Task: estimate the DFT-PBEsol result for tetragonal silicon disulfide (under uniaxial strain of -4.5% in the [100] direction, other dimensions fixed).
Answer: energy relative to the unstrained structure 8.204 meV atom⁻¹ and σ (uniaxial, tension positive) -2.828 GPa